Simulation summary

FeSnSbO6 (P4_2nm) by r²SCAN+U and HSE06 -> effective e_33 along the optimum direction 0.02 C/m², longitudinal piezoelectric d constant maximised over direction 0.1 pC/N, max. piezo charge constant d (shear mode) 0.3 pC/N, magnitude of the hydrostatic piezoelectric strain constant 0.0 pC/N, effective g_33 along the optimum direction 1.0 mV m/N, largest squared thickness coupling factor 0.0 %